First-principles data

When the Al adatom on Al/Lu-terminated C15 Al2Lu(110) (bulk-truncated surface, most stable termination) is calculated with RPBE + transition-state theory with r²SCAN vibrations (remark: the same calculation in r2SCAN missed its lab check on pure metals' adatoms; a lower path may exist; this ideal face wouldn't be stable in equilibrium), the log10 of the defect diffusion coefficient in cm²/s at 300 °C perpendicular to [$\bar{1}$10] is -16.7.

We ran r²SCAN on an In atom (bonded to 6 O; 3.74 Å from the defect) at an O vacancy holding two H (charge 0; as two H on metals; the missing O was bonded to 1 In, 1 Ga and 2 Zn; nearest metals In at 1.9 Å, Zn at 2.4 Å, Zn at 2.4 Å, Ga at 2.7 Å and Zn at 3.4 Å) in In-Ga-Zn oxide (amorphous, 1:1:2 metal atomic ratio) (remark: such values missed their lab check, which had only other elements; a learned potential made the glass; includes a lasting rearrangement of the glass) and found that its C_Q (e²qQ/h) of ¹¹⁵In is 206 MHz and its η$_Q$ is 0.36.